Task: estimate the r²SCAN result for In2GaAlP3Sb in Cm, #8 (under biaxial strain of +2% in the (001) plane).
Answer: theoretical electronic band gap 0.66 eV

Q: What does SevenNet-0 (machine-learned potential) give for Ag2CdVTe4 in I-42m, #121 (-1% uniaxial deformation along [001])?
A: The lowest optical-branch frequency at the BZ center (negative for an imaginary mode) is 25.53 cm^-1.

Task: estimate the BEEF-vdW result for MgHfPtZn in F-43m, #216 (remark: without LO-TO splitting).
Answer: top zone-centre optical mode 254 cm^-1

Q: What does GW (G0W0 from PBEsol) give for rock salt ScSe in Fm-3m, #225 (+2% biaxial strain in (001), no Poisson relaxation)?
A: The D(E) averaged from about 0.2 eV below to about 0.2 eV above EF is 0.607 states/eV per atom and the avg. Fermi velocity vF is 6.738 10⁵ m/s.

Q: What does GGA-PBEsol give for TiSn3C4 in P3m1, #156?
A: The θD from elastic constants is 456.6 K.

Q: What does vdW-DF3-opt2 give for IrPtSi in F-43m?
A: The B0 is 245 GPa.

Task: estimate the rev-vdW-DF2 result for As2Se3 in R-3m, #166 (under biaxial strain of +1.2% in the (0001) plane).
Answer: strain energy per atom 2.171 meV/atom and mean in-plane stress σ∥ (positive = tensile) 1.274 GPa

Task: estimate the r²SCAN result for Cd2AuAg6Zn3 in C2/m.
Answer: V/N 17.0 Å3/atom